Calculated properties

Q: What does r²SCAN+rVV10 give for the reaction Hf-O + HBr → Hf-Br + H-O of one molecule with one Hf-O bond in a-HfO2 (at one 1.92 Å bond picked for a low transition state, with the attacked Hf bonded to 7 O, and the leaving O to 2 Hf at an angle of 113° to the bond) (remark: a learned potential made the glass; other bonds change too; the molecule falls apart with no barrier; the attacked bond doesn't fully break)?
A: The zero-point correction to the reaction energy (from the free gas and the empty glass) is 0.16 eV.

Q: What does HISS give for an N dangling bond (backed by three Ga) near the interface of Al2SiO5 on GaN(0001) (1.1 Å into the GaN from interface 2, the N face, (000-1), of GaN against Al2SiO5, total charge 0, reaction: N• + H2 → N-H + H) (remark: one path at one site in one model; the start was held apart, and is no minimum; the released atom ends up bonded, not free; a doubtful saddle; no saddle lies above both ends; not checked against measurements)?
A: The forward barrier is 0.00 eV.

Q: What does rev-vdW-DF2 give for the band of the wag of PH2 bonded to P (one mode per cell) at the reacting site after the step PH3(g) + H* → PH2* + H2(g) (at a surface P atom; with one H on each dimer) on H-covered In0.5Ga0.5P(001)-2×2 (1.3 nm² cell) (remark: not checked against measurements; the product may have lower forms)?
A: The infrared intensity (per cell, field normal to the surface) is 0.8 km/mol.

Task: estimate the r²SCAN result for a C vacancy near the interface of SiO2 on 4H-SiC(11-20) (0.8 Å into the 4H-SiC from interface 2, at a site bonded to 1 O + 3 Si) (remark: one site in one model; not converged with the cell's size; a charge may be bound only by the small cell; an unsure charge correction; the same calculation in HSE06 missed its lab check).
Answer: effective correlation energy U (charge -3) 2.49 eV

Q: What does ωB97X-D3(BJ) give for gaseous IrH(chd) (name: (1,3-cyclohexadiene)hydridoiridium)?
A: The Hirshfeld charge on the Ir atom is 0.11 e, the Hirshfeld charge on the lone H on the central Ir is -0.14 e and the Hirshfeld charge on the 1,3-cyclohexadiene ligand is 0.03 e.

Q: What does r²SCAN give for antipolar orthorhombic HfO2 (space group Pbca) with substitutional yttrium at 6.25% of cation sites, charge-compensating vacancies at 1.56% of O sites and uncompensated vacancies at another 1.56% of O sites (stress-free, one quasi-random Hf30Y2O62 cell) (remark: not checked against measurements)?
A: The shortest edge of the pseudocubic cell is 5.037 Å, the middle edge of the pseudocubic cell is 5.076 Å and the longest edge of the pseudocubic cell is 5.245 Å.

Task: estimate the CCSD(T)//PBE0-D3(BJ) result for the gas-phase reaction AlEt → Al + Et (remark: not checked against measurements).
Answer: bond dissociation enthalpy at 298 K 269.1 kJ/mol

Q: What does DD-PBE0 on HSE06 geometries give for the point defect Ni_Si in Si-I (charge -1, spin 1/2, about Cs symmetry, nucleus: Si with 4 Si at 2.36 Å, 5.98 Å from the atom with the most spin, mean of 2 alike) (remark: not the lowest state that a search found; the ground state is unsure)?
A: The net spin on the atom (in its Voronoi cell) is 0.027 electrons.

Q: What does HSE06 give for Ti-doped polar orthorhombic Hf0.5Zr0.5O2 (Pca2₁) with Ti on 9.38% of cation sites (stress-free, one quasi-random Zr15Hf14Ti3O64 cell, single domain, axis 1 the long one and 3 along the polarization as counted from fluorite) (remark: not checked against measurements)?
A: The elastic constant C11 is 272 GPa, the elastic constant C22 is 395 GPa, the elastic constant C33 is 389 GPa, the elastic constant C23 is 123 GPa, the elastic constant C13 is 68 GPa and the elastic constant C12 is 104 GPa.

Task: estimate the transition-state theory on r²SCAN+rVV10 result for the reaction C4H10O3P* + H2O → BuPO3H2 + OH* at a full inhibitor layer of butylphosphonic acid (bound by BuPO3H2 + OH* → PC4H10O3* + H2O; 4.5 per nm²) on hydroxylated m-ZrO2(-111) with 4.5 bridging OH/nm² (1.33 nm² cell, gas at 10 Pa) (remark: this method missed its lab check on layers' densities and losses; a higher saddle may lie on the way; other bonds change too; the reference surface relaxed to a lower form).
Answer: log10 of the net rate per site in s⁻¹, ignoring competing reactions (150 °C) -12.8, log10 of the net rate per site in s⁻¹, ignoring competing reactions (250 °C) -8.5, log10 of the net rate per site in s⁻¹, ignoring competing reactions (350 °C) -5.6 and log10 of the net rate per site in s⁻¹, ignoring competing reactions (450 °C) -3.5

Q: What does TASK on r²SCAN geometries give for SiGe (F-43m) with Pb on 6.25% of the Ge sites (1.5×10²¹ cm⁻³) (ordered alloy, periodic array of neutral dopants, at the undoped r2SCAN lattice, no spin-orbit coupling) (remark: not checked against measurements)?
A: The energy of the conduction valley at L relative to the band edge (undoped host) is 0.541 eV and the change on doping in the energy of the conduction valley at L relative to the band edge is 0.030 eV.

Task: estimate the rev-vdW-DF2 result for the reaction Ir(EtCp)* → Ir(cyclo[C(CHCH3)CHCHCHCH])* + H* on Ir(111).
Answer: C-H distance in the transition state (breaking bond) 1.87 Å, magnitude of the transition state's imaginary frequency (rigid slab) 169 cm-1, net Bader charge on the adsorbate in the transition state 0.28 e and zero-point correction to the forward barrier -0.17 eV

Task: estimate the RPBE//r²SCAN+rVV10 result for the removal of one surface atom as CuF(g) on F/Cu(111) with 4.6 F atoms nm⁻² adsorbed on the originally clean surface (0.66 nm² cell) (remark: not checked against measurements; an upper bound).
Answer: removal energy (at the easiest site found, with any ligands taken from the surface) 2.74 eV

Q: What does B2GP-PLYP-D3(BJ)//ωB97X-D3(BJ) give for the gas-phase ion-pair formation e⁻ + TaCl5(PMe3) → TaCl5⁻ + PMe3⁺ + e⁻ (remark: not checked against measurements)?
A: The thermochemical threshold energy at 0 K is 6.81 eV.

Q: What does r²SCAN-D4//ωB97X-D3(BJ) give for gaseous TaCl2(OH)⁻ (doublet, anion of: dichloro(hydroxo)tantalum)?
A: The electronic energy of the quartet relative to the doublet is 0.13 eV.

Task: estimate the r²SCAN+rVV10//rev-vdW-DF2 result for the reaction Hf(Cp)* + H* → Hf* + CpH* on Si-terminated HfSi(210) (axes b < c < a) (remark: the same calculation in rev-vdW-DF2 missed its lab check; only an estimate, as no saddle converged).
Answer: activation barrier from the separately adsorbed reactants 3.22 eV

Task: estimate the r²SCAN on HSE06 geometries result for N on O's site in alpha-quartz GeO2 in P3121 (charge 0, spin 1/2, about C1 symmetry, nucleus: N with 2 Ge at 1.82 to 1.83 Å, part of the defect and with the most spin) (remark: in a test radical the isotropic part was over 25% off the all-electron value).
Answer: isotropic ¹⁴N hyperfine coupling a 54.2 MHz and axial ¹⁴N hyperfine coupling b (A∥ = a + 2b) 41.7 MHz

Q: What does DD-PBE0 on HSE06 geometries give for the point defect N_Al in wurtzite AlN in P6_3mc (charge +3, spin 1/2, about Cs symmetry, nucleus: Al with 4 N at 1.88 to 1.90 Å, 4.6 Å from the atom with the most spin, mean of 2 alike) (remark: the isotropic part lacks core polarization)?
A: The isotropic ²⁷Al hyperfine coupling a is 5.54 MHz and the axial ²⁷Al hyperfine coupling b (A∥ = a + 2b) is 1.21 MHz.

Q: What does optB88-vdW//rev-vdW-DF2 give for Me-amd* + H2O* → HMe-amd* + OH* on the Ru(10-15) surface (HMe-amd: N,N'-dimethylacetamidine, Me-amd: N,N'-dimethylacetamidinate) (remark: not checked against measurements)?
A: The reaction energy (each species adsorbed separately) is -0.39 eV.

Q: What does PBE0-D3(BJ) give for gaseous AlF3(NHMe2)?
A: The dipole moment is 6.37 D, the HOMO energy is -9.85 eV, the theoretical HOMO-LUMO gap is 9.16 eV, the zero-point energy is 274.1 kJ/mol, the standard entropy at 298 K is 391 J/(mol K) and the harmonic wavenumber of the strongest infrared band is 867 cm-1.

Task: estimate the scalar-relativistic ωB97M-V result for an isolated system of one neutral nitrogen atom and one neutral oxygen atom (lowest electronic state found, head-on collision, by centre-of-mass energy) (remark: not checked against measurements).
Answer: distance of closest approach (at 1 eV) 0.877 Å, distance of closest approach (at 3 eV) 0.854 Å, distance of closest approach (at 10 eV) 0.795 Å, distance of closest approach (at 30 eV) 0.696 Å, distance of closest approach (at 100 eV) 0.551 Å and distance of closest approach (at 300 eV) 0.4018 Å

Q: What does PBEsol + Boltzmann transport with a constant mean free path give for YRu2Si2 in I4/mmm (r2SCAN structure) (remark: not checked against measurements)?
A: The transverse orbital magnetoresistance Δρ/ρ (averaged over three axes, with field times mean free path at 100 T nm) is 0.45 %, the transverse orbital magnetoresistance Δρ/ρ (averaged over three axes, with field times mean free path at 1000 T nm) is 17 %, the longitudinal orbital magnetoresistance Δρ/ρ (averaged over three axes, with field times mean free path at 100 T nm) is 0.18 % and the longitudinal orbital magnetoresistance Δρ/ρ (averaged over three axes, with field times mean free path at 1000 T nm) is 7.8 %.

Task: estimate the harmonic transition-state theory on r²SCAN+rVV10//rev-vdW-DF2 result for the reaction BHF* → BF* + H* on W(110) (remark: the same calculation in rev-vdW-DF2 missed its lab check on barriers).
Answer: log10 of the forward rate constant in s⁻¹ (200 °C) 12.3, log10 of the forward rate constant in s⁻¹ (300 °C) 12.4, log10 of the forward rate constant in s⁻¹ (400 °C) 12.5 and log10 of the backward rate constant in s⁻¹ (300 °C, per site at unit coverages) 9.2

Q: What does r²SCAN+rVV10 give for the reaction SiMe3* → SiMe2* + Me* (further dissociation; following SiMe3(NMe2) → SiMe3* + NMe2*; the grafted Si is bonded to three Mo of the surface) on bare Mo(110) surface (1.12 nm² cell) (remark: not checked against measurements)?
A: The reaction energy is 0.07 eV and the reaction energy (to the product, at the best site found) is -0.31 eV.